gallium(III) arsenide, (Si(Ga) + v(Ga)) complex, charge -1, spin 1/2, about C1 symmetry, nucleus: As with 4 Ga at 2.45 to 2.47 Å, 4.09 Å from the atom with the most spin by hybrid DFT (HSE06) (remark: the isotropic part lacks core polarization; in a test radical the isotropic part was over 25% off the all-electron value) => arsenic-75 hyperfine tensor eigenvalue with the smallest absolute value 4.26 MHz, principal HFCC A(⁷⁵As), intermediate in magnitude 4.85 MHz, ⁷⁵As principal hyperfine coupling constant of largest magnitude 47.7 MHz